Q: What does r²SCAN give for MgAg2In2 (P-3m1)?
A: The heat of formation is -0.1 eV/atom.

Task: estimate the r²SCAN result for CuInTi4Se8 (R3m).
Answer: heat of formation -1.1 eV/atom

Task: estimate the r2SCAN+rVV10 result for alpha-lithium ditellurite.
Answer: heat of formation -1.6 eV/atom

Task: estimate the r2SCAN+rVV10 result for La2SnO (P4/nmm).
Answer: heat of formation -2.1 eV/atom

Task: estimate the r²SCAN result for VCu5Zn4 (P4/mmm).
Answer: heat of formation -0.1 eV/atom

Task: estimate the r²SCAN result for Ca2Pd4Sb3 (Cmce).
Answer: heat of formation -0.8 eV/atom

Task: estimate the r2SCAN+rVV10 result for C12H10Cl2HgN4 (P-1).
Answer: heat of formation 0.0 eV/atom

Task: estimate the r²SCAN result for LaCo3Ni2 (P6/mmm).
Answer: heat of formation 0.0 eV/atom

Task: estimate the r2SCAN+rVV10 result for LiPbPuCl6 (P-31c).
Answer: heat of formation -2.0 eV/atom

Q: What does r²SCAN give for Pt3Au7 (C2/m)?
A: The heat of formation is 0.0 eV/atom.

Q: What does r²SCAN give for MoNi3Zn2 (P4/mmm)?
A: The heat of formation is -0.2 eV/atom.

Q: What does r2SCAN+rVV10 give for thallium monosulfide (R-3m)?
A: The heat of formation is -0.3 eV/atom.
Experiment gives TlS (I4/mcm) a formation enthalpy of -52.72 kJ/mol (298 K).